First-principles data

Na2H2SbBr in Pm (on the lattice of Na2H2SbCl) was studied in PBE, where its mean distance to the nearest neighbour equals 2.271 Å and its mean distance from the Br site to its 5 nearest neighbours equals 2.965 Å.

Within PBE+D3(BJ), ordered W0.5Mo0.5S2 in No. 187 (+1.5% biaxial strain in the (0001) plane, other dimensions held) is found to have a mean distance to the nearest neighbour of 2.414 Å, a shortest distance from S to its first shell of neighbours of 2.411 Å and a longest distance from S to its first shell of neighbours of 2.417 Å.

Within PBE+D3(BJ), AlBiO3 in No. 148 (+2.4% biaxial strain in the (0001) plane, other dimensions held) is found to have a mean distance to the nearest neighbour of 1.973 Å, a shortest distance from Bi to its first shell of neighbours of 2.122 Å and a longest distance from Bi to its first shell of neighbours of 2.122 Å.

A two-dimensional (2D) nanosheet of ordered WSe1.5Te0.5 (+2% biaxial strain in its plane) was studied in PBE, where its mean distance to the nearest neighbour equals 2.589 Å, its height between the outermost atoms equals 3.516 Å, its shortest distance from Te to its first shell of neighbours equals 2.735 Å and its longest distance from Te to its first shell of neighbours equals 2.739 Å.

RuCo2Ni2Si10 in No. 160 (+3% uniaxial strain along [1-100], other dimensions held) was studied in PBEsol, where its mean distance to the nearest neighbour equals 2.321 Å, its shortest distance from Co to its first shell of neighbours equals 2.269 Å and its longest distance from Co to its first shell of neighbours equals 2.379 Å.

Within PBE, RbAlSiO4 in No. 173 (+3% uniaxial strain along [11-20], other dimensions held) is found to have a mean distance to the nearest neighbour of 1.868 Å, a shortest distance from O to its first shell of neighbours of 1.638 Å and a longest distance from O to its first shell of neighbours of 1.769 Å.

Within PBE, CdZn2Te3 in No. 156 (+2% uniaxial strain along [1-100], other dimensions held) is found to have a mean distance to the nearest neighbour of 2.715 Å, a shortest distance from Cd to its first shell of neighbours of 2.824 Å and a longest distance from Cd to its first shell of neighbours of 2.861 Å.

Within PBEsol, GaAl2B2N5 in No. 8 (+2% uniaxial strain along [001], other dimensions held) is found to have a mean distance to the nearest neighbour of 1.697 Å, a shortest distance from N to its first shell of neighbours of 1.572 Å and a longest distance from N to its first shell of neighbours of 1.930 Å.

A two-dimensional (2D) nanosheet of NbMoS3Se (+1% biaxial strain in its plane) was studied in PBEsol, where its mean distance to the nearest neighbour equals 2.437 Å, its height between the outermost atoms equals 3.236 Å, its shortest distance from Mo to its first shell of neighbours equals 2.404 Å and its longest distance from Mo to its first shell of neighbours equals 2.545 Å.

Within PBE, Nb2MnSi6 in No. 21 (+3% biaxial strain in the (001) plane, other dimensions held) is found to have a mean distance to the nearest neighbour of 2.545 Å, a shortest distance from Nb to its first shell of neighbours of 2.586 Å and a longest distance from Nb to its first shell of neighbours of 2.806 Å.

Within PBEsol, a two-dimensional (2D) nanosheet of Sn2GeMgO4 (+1.6% uniaxial strain along a shortest lattice vector, other dimensions held) is found to have a mean distance to the nearest neighbour of 2.026 Å, a height between the outermost atoms of 2.323 Å, a shortest distance from Ge to its first shell of neighbours of 2.001 Å and a longest distance from Ge to its first shell of neighbours of 2.172 Å.

Within r2SCAN, K2AuYCl6 in No. 225 (on the lattice of K2AuSbCl6) is found to have a mean distance to the nearest neighbour of 2.839 Å and a mean distance from the Y site to its 6 nearest neighbours of 2.605 Å.

Within PBEsol, a two-dimensional (2D) nanosheet of W2MoS4Se2 (+1% biaxial strain in its plane) is found to have a mean distance to the nearest neighbour of 2.428 Å, a height between the outermost atoms of 3.276 Å, a shortest distance from Se to its first shell of neighbours of 2.519 Å and a longest distance from Se to its first shell of neighbours of 2.531 Å.

Within r2SCAN, Pt2Pd2GeSi3 in Pm (-3.6% uniaxial strain along [100], other dimensions held) is found to have a mean distance to the nearest neighbour of 2.412 Å, a shortest distance from Pt to its first shell of neighbours of 2.395 Å and a longest distance from Pt to its first shell of neighbours of 2.979 Å.

ordered Sn0.3Si0.7 in No. 44 (on the lattice of Ge3Si7) was studied in PBEsol, where its mean distance to the nearest neighbour equals 2.323 Å and its mean distance from the Sn site to its 4 nearest neighbours equals 2.469 Å.

Within PBEsol, TiPtSi2 in P21/m (+2.25% biaxial strain in the (001) plane, other dimensions held) is found to have a mean distance to the nearest neighbour of 2.492 Å, a shortest distance from Ti to its first shell of neighbours of 2.569 Å and a longest distance from Ti to its first shell of neighbours of 3.027 Å.

In2GaAs3 in No. 44 (on the lattice of In2GaSb3) was studied in PBEsol, where its mean distance to the nearest neighbour equals 2.699 Å and its mean distance from the As site to its 4 nearest neighbours equals 2.766 Å.

LiGaO2 in P41212 (on the lattice of LiAlO2) was studied in PBEsol, where its mean distance to the nearest neighbour equals 1.830 Å and its mean distance from the Ga site to its 4 nearest neighbours equals 1.834 Å.

Within PBEsol, HfTiAg in No. 107 (+1% biaxial strain in the (100) plane, other dimensions held) is found to have a mean distance to the nearest neighbour of 2.868 Å, a shortest distance from Ag to its first shell of neighbours of 2.846 Å and a longest distance from Ag to its first shell of neighbours of 3.101 Å.

ordered Mg0.25Cd0.25Zn0.5O in No. 38 (+2.4% biaxial strain in the (001) plane, other dimensions held) was studied in PBE, where its mean distance to the nearest neighbour equals 2.044 Å, its shortest distance from O to its first shell of neighbours equals 2.013 Å and its longest distance from O to its first shell of neighbours equals 2.280 Å.

Within PBE+D3(BJ), HfTeSe in No. 164 (+1.5% shear strain between [1-100] and [11-20]) is found to have a mean distance to the nearest neighbour of 2.762 Å, a shortest distance from Se to its first shell of neighbours of 2.672 Å and a longest distance from Se to its first shell of neighbours of 2.692 Å.

Sb2Te3 in R-3m (+2% biaxial strain in the (0001) plane, other dimensions held) was studied in PBE+D3(BJ), where its mean distance to the nearest neighbour equals 3.062 Å, its shortest distance from Te to its first shell of neighbours equals 3.032 Å and its longest distance from Te to its first shell of neighbours equals 3.181 Å.

MnFe3Co2Ni2 in No. 69 (+2% biaxial strain in the (001) plane, other dimensions held) was studied in PBE, where its mean distance to the nearest neighbour equals 2.510 Å, its shortest distance from Ni to its first shell of neighbours equals 2.510 Å and its longest distance from Ni to its first shell of neighbours equals 3.144 Å.

B2 lithium auride was studied in PBEsol (remark: doubtful), where its mean distance to the nearest neighbour equals 2.649 Å and its mean distance from the Li site to its 8 nearest neighbours equals 2.649 Å.

LiSnSb in No. 36 (on the lattice of LiZnSb) was studied in PBEsol, where its mean distance to the nearest neighbour equals 2.695 Å and its mean distance from the Sn site to its 7 nearest neighbours equals 2.830 Å.

ZrSeS in No. 156 (on the lattice of SnSeS) was studied in r²SCAN+D3(BJ), where its mean distance to the nearest neighbour equals 2.608 Å and its mean distance from the Zr site to its 6 nearest neighbours equals 2.630 Å.

Within r2SCAN, InAl2P3 in No. 25 (+3% uniaxial strain along [010], other dimensions held) is found to have a mean distance to the nearest neighbour of 2.422 Å, a shortest distance from P to its first shell of neighbours of 2.380 Å and a longest distance from P to its first shell of neighbours of 2.575 Å.

Hf2ZrVO8 in Cmmm (-3.6% biaxial strain in the (001) plane, other dimensions held) was studied in r2SCAN, where its mean distance to the nearest neighbour equals 1.945 Å, its shortest distance from Zr to its first shell of neighbours equals 1.997 Å and its longest distance from Zr to its first shell of neighbours equals 2.083 Å.

Ba2TiNbS6 in No. 164 (-2.4% uniaxial strain along [1-100], other dimensions held) was studied in PBEsol, where its mean distance to the nearest neighbour equals 2.602 Å, its shortest distance from Ba to its first shell of neighbours equals 3.306 Å and its longest distance from Ba to its first shell of neighbours equals 3.420 Å.

A sheet of FeCoTe2 (+1.5% biaxial strain in its plane) was studied in PBEsol (remark: doubtful), where its mean distance to the nearest neighbour equals 2.465 Å, its height between the outermost atoms equals 3.118 Å, its shortest distance from Fe to its first shell of neighbours equals 2.465 Å and its longest distance from Fe to its first shell of neighbours equals 2.700 Å.

ordered Hf0.5Zr0.5O2 in No. 115 (+2.25% shear strain between [001] and [110]) was studied in PBEsol, where its mean distance to the nearest neighbour equals 2.065 Å, its shortest distance from O to its first shell of neighbours equals 2.058 Å and its longest distance from O to its first shell of neighbours equals 2.073 Å.

A two-dimensional (2D) nanosheet of ordered SnSe0.75S0.25Te (-1% biaxial strain in its plane) was studied in PBE, where its mean distance to the nearest neighbour equals 2.779 Å, its height between the outermost atoms equals 3.443 Å, its shortest distance from Sn to its first shell of neighbours equals 2.652 Å and its longest distance from Sn to its first shell of neighbours equals 2.938 Å.